Q: What does r2SCAN meta-GGA give for an ordered alloy with C on 1 of 8 N sites in TiN [Fm-3m] (neutral Ti8N7C cell of symmetry Fm-3m, in tension along [100], other stresses relaxed)?
A: The strain perpendicular to both the pulling direction and [010] at 1% axial extension is -0.2 %, the strain perpendicular to both the pulling direction and [010] at 2.5% axial extension is -0.4 %, the strain perpendicular to both the pulling direction and [010] at 5% axial extension is -0.8 %, the strain perpendicular to both the pulling direction and [010] at 7.5% axial extension is -1.2 %, the strain perpendicular to both the pulling direction and [010] at 10% axial extension is -1.5 % and the strain perpendicular to both the pulling direction and [010] at 12.5% axial extension is -1.9 %.